DFT results

Calculations on the S–Sr complex (S$_{O}$–Sr$_{Hf}$) in monoclinic HfO$_2$ (charge -1, spin 1/2, on the O site with 3 Hf at a mean 2.08 Å, about C1 symmetry, nucleus: Hf with 7 O at 2.06 to 2.25 Å and 1 S at 2.73 Å, 2.73 Å from the atom with the most spin) with DFT-HSE06 (remark: this charge is never the stable one; the isotropic part lacks core polarization) yield a smallest-magnitude principal value of the ¹⁷⁷Hf hyperfine tensor of -10.7 MHz, a principal component of A(¹⁷⁷Hf) with the second-largest magnitude of -11.3 MHz and a principal component of A(¹⁷⁷Hf) with the largest absolute value of -11.9 MHz.